We ran r2SCAN meta-GGA on monoclinic MnRhB2 (P2_1/c) and found that its formation energy per atom is -0.35 eV/atom.

When monoclinic CsTaP2 (C2/c) is calculated with r2SCAN meta-GGA, the density ρ is 4.29 g/cm3, the signed distance to the hull of all other phases (positive above) is 295 meV/atom and the cohesive energy per atom is 4.34 eV/atom.